Simulation summary

- gas-phase reaction Pt(MeCp)(CH3)3 → Pt(CH3)2 + cyclo[C(CH3)CHCH(CH3)CHCH]: ωB97M-V//PBE0-D3(BJ) (remark: not checked against measurements) ΔH_298K of reaction 146.2 kJ/mol